When a free pair of neutral titanium and tin atoms (pair energy minus the sum of the isolated-atom energies, lowest state found) is calculated with scalar-relativistic LDA (remark: not checked against measurements), the interaction energy (0.25 Å apart) is 11194.5 eV, the interaction energy (0.3 Å apart) is 7249.8 eV, the interaction energy (0.35 Å apart) is 4881.1 eV, the interaction energy (0.4 Å apart) is 3416.9 eV, the interaction energy (0.45 Å apart) is 2471.8 eV and the interaction energy (0.5 Å apart) is 1840.0 eV.
When the reaction thiophene → C4H3S* + H* (by C-H scission, with the H going to the surface's N) on clean TiN (100) facet (surface cell area 1.16 nm²) is calculated with r2SCAN+rVV10 (remark: its electronic state is in doubt), the Bader charge of the reacting Ti atom at the transition state is 1.88 e, the Bader charge of the reacting N atom at the transition state is -1.74 e, the Bader charge of the reacting C atom at the transition state is -0.53 e and the Bader charge of the reacting H atom at the transition state is 0.34 e.
We ran GGA-PBEsol on the point defect Co_Ni in B2 AlNi [#221] (remark: not checked against measurements) and found that its change in formation energy at a hydrostatic volume change of -1.5% is -14 meV, its change in formation energy at a hydrostatic volume change of +1.5% is 13 meV, its change in formation energy at -2% biaxial strain in the (001) plane is -8 meV, its change in formation energy at +2% biaxial strain in the (001) plane is 18 meV, its change in formation energy at -1% strain under uniaxial stress along [100] is -1 meV and its change in formation energy at +1% strain under uniaxial stress along [100] is 3 meV.
We ran scalar-relativistic CCSD(T) on an isolated pair of neutral Cr and Ni atoms (lowest electronic state found, spin-unrestricted) (remark: unlike r2SCAN's) and found that its net number of unpaired spins (1.2 Å apart) is 2.
When the point defect Bi_Si in zinc-blende Ge0.5Si0.5 (ordered cell, defect charge +1, defect density 1e20 cm⁻³, scattering by free carriers not included) is calculated with r2SCAN + T-matrix and Boltzmann transport (remark: this method missed its lab check on dopants that give free carriers; the real, disordered material conducts heat much less well), the lattice thermal conductivity at 200 K is 50.2 W/(m K), the lattice thermal conductivity at 400 K is 32.5 W/(m K) and the lattice thermal conductivity at 600 K is 25.2 W/(m K).
When the gas-phase dissociation HfOF2 → HfF2 + O is calculated with PBE0-D3(BJ)//ωB97X-D3(BJ) (remark: not checked against measurements; the spin-orbit correction may lower a closed shell slightly too much), the bond dissociation energy at 0 K is 6.86 eV.
We ran r2SCAN + T-matrix and Boltzmann transport on Co on B's site in cubic BAs [F-43m] (charge -1, 3 unpaired electrons, no free-carrier scattering) (remark: this method missed its lab check on dopants that give free carriers; leaves out scattering by the defect's spin or reorientation) and found that its lattice thermal conductivity at 300 K (1e17 defects/cm³) is 1420 W/(m K), its lattice thermal conductivity at 300 K (1e18 defects/cm³) is 1190 W/(m K), its lattice thermal conductivity at 300 K (1e19 defects/cm³) is 559 W/(m K), its lattice thermal conductivity at 300 K (1e20 defects/cm³) is 163 W/(m K) and its lattice thermal conductivity at 300 K (1e21 defects/cm³) is 56.6 W/(m K).
We ran harmonic transition-state theory on optB88-vdW//rev-vdW-DF2 on the reaction RuO(C6H6)* → RuO* + C6H6* on Ru(10-15) (remark: the same calculation in rev-vdW-DF2 missed its lab check on barriers; a bond is so stretched that an adsorbate may be little more than its pieces) and found that its log10 of the forward rate constant in s⁻¹ (200 °C) is 10.8, its log10 of the forward rate constant in s⁻¹ (300 °C) is 11.2 and its log10 of the forward rate constant in s⁻¹ (400 °C) is 11.5.
When one added water molecule (whole or as two hydroxyls) in amorphous In-Ga-Zn oxide (In:Ga:Zn = 2:3:1) (at a site beside a void where it rests at charge 0 as two hydroxyls, with O bonded to Ga at 1.93 Å, In at 2.21 Å, and O bonded to Zn at 2.04 Å, In at 2.19 Å, Fermi level at the conduction band minimum, against water vapour) is calculated with DD-PBE0 (remark: a learned potential made the glass; not checked against measurements, and a related check on crystals missed; without dispersion; one site in one model), the formation energy (charge 0) is -1.61 eV.
We ran DD-r2SCAN on the Cl_i–Sb_Si complex in diamond cubic Si [#227] (N↑ − N↓ equivalent to 1 μB at q = +1 and 0 μB at q = 0, higher-lying local minimum at q = +1) (remark: it has rearranged away from the named sites; one charge is never the lowest (negative U); the pair isn't bound at some charges; such values missed their lab check) and found that its emission width at 0 K (electron capture at charge +1) is 0.08 eV and its emission width at 0 K (hole capture at charge 0) is 0.08 eV.
When *SiFI3 → *SiI3 + *F on the Ni/Si-terminated NiSi(111) facet is calculated with RPBE//rev-vdW-DF2 (remark: not checked against measurements), the reaction energy (each species adsorbed separately) is -1.34 eV.
We ran RPBE//rev-vdW-DF2 on Rh(CH2CHCHCH2)Cp adsorbed on Rh(211) precovered with 11.2 H per nm² (supercell area of 1.78 nm²) (remark: the same calculation in rev-vdW-DF2 missed its lab check on clean surfaces) and found that its formation energy (against Rh(CH2CHCHCH2)Cp(g)) is -0.04 eV.
We ran ωB97X-D3(BJ) on gaseous GeF2(OH)2⁺ (doublet, cation of: difluorodihydroxygermane) and found that its zero-point energy is 0.828 eV, its lowest harmonic wavenumber is 34 cm-1 and its highest harmonic wavenumber is 3789 cm-1.
When gaseous CoH(CH3O)(CO)2(NO) is calculated with ωB97M-V//ωB97X-D3(BJ) (remark: spin-contaminated; a species has a lower, rearranged form), the energy of the triplet relative to the singlet is 25.6 kJ/mol.
We ran r2SCAN+rVV10//rev-vdW-DF2 on surface decomposition of AlCl2I* to AlClI* + Cl* on the Al termination of θ-CuAl2(001) (remark: this method puts whole depositions too far uphill) and found that its reaction energy (each species adsorbed separately) is 0.09 eV.
We ran transition-state theory on ωB97M-V//r2SCAN+rVV10 on the reaction RuCpEt(CO)2 → Ru(C5H5)Et(CO)* + CO (RuCpEt(CO)2 = dicarbonyl(cyclopentadienyl)(ethyl)ruthenium) on AlN(0001) with every outermost Al atom capped, 75% by NH2 and 25% by NH3 (10 Pa gas pressure, 1.00 nm² cell) (remark: r2SCAN+rVV10 missed its lab check on sticking probabilities; a lower path may exist; the polar slab has an unscreened field) and found that its Arrhenius activation energy of the reaction from the adsorbed state (250 °C) is 1.91 eV, its log10 of the rate constant of the reaction from the adsorbed state in s⁻¹ (250 °C) is -4.6, its log10 of the reverse rate constant in s⁻¹ (250 °C) is 6.3 and its log10 of the reaction probability per collision (250 °C) is -16.5.
When the point defect P_Si in NbSi2 [#180] is calculated with r2SCAN + defect scattering theory (remark: not checked against measurements), the residual resistivity in the dilute limit (averaged over directions) is 4.29 μΩ cm per at.%, the residual resistivity in the dilute limit (along a) is 4.94 μΩ cm per at.% and the residual resistivity in the dilute limit (along c) is 2.98 μΩ cm per at.%.
We ran r²SCAN on an In atom (bonded to 5 O; to 6 O without the defect; 2.32 Å from the defect) at an O vacancy (charge +2; the missing O was bonded to 4 In; nearest metals In at 2.1 Å, In at 2.2 Å, In at 2.3 Å, In at 2.3 Å and In at 3.4 Å) in a-InZnO (In:Zn = 5:1) (remark: not checked against measurements; a learned potential made the glass; includes a lasting rearrangement of the glass; without the cell's charged background, about 0.2 eV higher per unit of positive charge; with the core hole its sign may differ) and found that its initial-state In 1s binding-energy shift (relative to its element's mean in the defect-free film) is 0.20 eV and its initial-state In 1s binding-energy shift (relative to the same atom without the defect) is 0.23 eV.
When a C atom (in C10H10Co2O4; bonded to O and 2 Co, and to Ir of the surface) of reacted dicobalt hexacarbonyl tert-butylacetylene (split into C10H10Co2O4 (on Ir), CO (on Ir and O) and CO2 (with O from the slab, with no bond to the surface)) on Ir(111) surface with a 1/4 ML (2×2) oxygen overlayer in fcc hollow sites (θ = 0.98 nm⁻²) is calculated with r2SCAN on r2SCAN+rVV10 geometries (remark: other products may be lower), the Bader charge of C (ground state) is 0.74 e, the Bader charge of C (with the core hole, counting its charge) is 0.04 e and the adsorbate's gain of Bader electrons with the core hole (which overstates the charge transfer) is 1.03.
When an interstitial Zn in phosphosilicate glass, one P to every eight Si (q = 0, average of the lowest-energy sites of the cells) is calculated with r²SCAN (remark: not checked against measurements; the glass is a bond-switching model), the solution energy (against bulk Zn) is 1.13 eV and the solution energy (against a free Zn atom) is -0.35 eV.
When a Zn atom (bonded to 4 O; 3.26 Å from the defect) at interstitial H (charge -1; as a hydroxyl; nearest metals Zn at 2.4 Å, Zn at 2.5 Å, In at 2.7 Å, Zn at 2.8 Å and Zn at 3.3 Å) in amorphous oxide with a metal composition of In:Ga:Zn = 1:1:2 is calculated with HSE06 on r2SCAN geometries (remark: such values missed their lab check; a learned potential made the glass; metals trap two of the electrons, and in HSE06 such forms are almost never as stable as charge +1; includes a lasting rearrangement of the glass), the quadrupole coupling C_Q of ⁶⁷Zn is 20.5 MHz.
We ran optB88-vdW//r2SCAN+rVV10 on the reaction Mo(cht)(CO)3 → Mo(cht)(CO)3* (between the inhibitors; Mo(cht)(CO)3 = tricarbonyl(cycloheptatriene)molybdenum) at a full inhibitor layer of (dimethylamino)trimethylsilane (bound by SiMe3(NMe2) → SiC5H14N* + ½ H2; 2.0 per nm²) on bare Mo(110) surface (surface cell area 1.54 nm²) (remark: not checked against measurements; the inhibitors move aside, over an unknown barrier) and found that its reaction energy (from the separated reactants to the adsorbed products) is -4.09 eV.
We ran HSE06 on a Si dangling bond (backed by three Si) near the interface of SiO2 on Si0.75Ge0.25(001) strained to Si (0.8 Å into the Si0.75Ge0.25 from interface 2, total charge 0, reaction: Si• + H2O → Si-OH + H) (remark: one path at one site in one model; the bonds that change differ from those named; the released atom ends up bonded, not free; the reactants have a lower arrangement; not checked against measurements) and found that its forward barrier is 0.98 eV and its reaction energy (final less initial state) is 0.06 eV.
When gaseous Ge(OH)(hfac) (name: (hexafluoroacetylacetonato)(hydroxo)germanium) is calculated with ωB97M-V//ωB97X-D3(BJ) (remark: not checked against measurements), the vertical ionization energy is 9.95 eV, the adiabatic ionization energy is 9.14 eV, the vertical electron affinity is 1.44 eV, the adiabatic electron affinity is 2.17 eV and the anion vertical detachment energy is 2.78 eV.
When the gas-phase reaction Si(NMe2)3(OiPr) → SiH(NMe2)3 + Me2CO is calculated with CCSD(T)//PBE0-D3(BJ) (remark: not checked against measurements), the reaction enthalpy at 298 K is 174.7 kJ/mol.
When the point defect Cr_Si in 3C-CSi (global-minimum configuration found for each charge state) is calculated with HSE06 (remark: not checked against measurements), the transition level above the valence band top at a hydrostatic volume change of -1.5% (+1/0) is 0.182 eV, the transition level above the valence band top at a hydrostatic volume change of +1.5% (+1/0) is 0.099 eV, the transition level above the valence band top at -2% biaxial strain in the (001) plane in the most favourable orientation (+1/0) is 0.171 eV, the transition level above the valence band top at -1% strain under uniaxial stress along [110] in the most favourable orientation (+1/0) is 0.101 eV and the transition level above the valence band top at +1% strain under uniaxial stress along [110] in the most favourable orientation (+1/0) is 0.086 eV.
We ran ωB97X-D3(BJ) on gaseous Mg(CF3)Cl⁻ (doublet, anion of: chloro(trifluoromethyl)magnesium) and found that its zero-point energy is 0.358 eV, its lowest harmonic wavenumber is 27 cm-1 and its highest harmonic wavenumber is 1136 cm-1.
We ran B3LYP-D4/C-PCM on the InP model cluster InCl2(H2O)-PH2 at the third transition state of its indium–phosphorus bond cleavage by HCl in aqueous medium (3 further explicit waters, etchant at 1 mol/L, its parts already together, a path on which the metal first binds the new group; at this point: In-P breaks) and found that its In-P distance (bond to the leaving group) is 3.851 Å and its magnitude of the imaginary frequency is 43 cm-1.
When rock salt GaN with Y on 41.7% of the cation sites (stress-free, one quasi-random Ga28Y20N48 cell) is calculated with HSE06 on r2SCAN+rVV10 geometries (remark: not checked against measurements), the highest filled level relative to the wurtzite phase's (aligned at the anions) is 0.53 eV and the lowest empty level relative to the wurtzite phase's (aligned at the anions) is 0.15 eV.
When the gas-phase reaction CH3N(CH3)CH2CHCH2 → N(CH3)2 + CH2CHCH2 is calculated with CCSD(T)//PBE0-D3(BJ) (remark: not checked against measurements; the program warned about an electronic state), the reaction enthalpy at 298 K is 272.9 kJ/mol.
We ran ωB97M-V//ωB97X-D3(BJ) on gaseous SiH2(OMe) (name: dihydrido(methoxo)silicon) and found that its Si 3p share of the orbital emptied by vertical ionization is 60 %, its O 2p share of the orbital emptied by vertical ionization is 13 %, its Si 3s share of the orbital emptied by vertical ionization is 13 %, its H 1s share of the orbital emptied by vertical ionization is 10 %, its share of the orbital emptied by vertical ionization that lies outside the free atoms' occupied shells is 4 % and its root-mean-square radius of the orbital emptied by vertical ionization is 1.6 Å.
We ran PBEsol (partly with r2SCAN force constants) + T-matrix and Boltzmann transport on the point defect Cl_i in diamond (C) (charge state +1, free-carrier scattering neglected) (remark: the same calculation in r2SCAN missed its lab check on dopants that give free carriers; from a small supercell, whose images affect the defect strongly) and found that its lattice thermal conductivity at 300 K (1e17 defects/cm³) is 2290 W/(m K), its lattice thermal conductivity at 300 K (1e18 defects/cm³) is 2120 W/(m K), its lattice thermal conductivity at 300 K (1e19 defects/cm³) is 1380 W/(m K) and its lattice thermal conductivity at 300 K (1e20 defects/cm³) is 477 W/(m K).